At the r2SCAN meta-GGA level, CsCl-type NiAl(110) with one adsorbed H atom per cell (93 Å² surface cell) shows a d(Ni–H), mean over bonds between added atoms and substrate of 1.68 angstrom.